crystal  symmetry  case  theory  remark  electronic density of states near the Fermi level (within about 0.2 eV) [states/eV per atom]
YPdBi2  P4/nmm  (100) surface, 4.6 Å film  BLYP  doubtful  0.612